Simulation summary

When Ba2STe (space group R-3m) (-1.5% biaxial strain in the (0001) plane) is calculated with PBEsol+D3, the energy relative to the unstrained cell is 3.060 meV/atom and the mean in-plane stress, positive in tension is -0.879 GPa.

When HfNiGe (space group F-43m) (-2% biaxial strain in the (001) plane) is calculated with HSE06, the calculated smallest direct gap is 1.547 eV.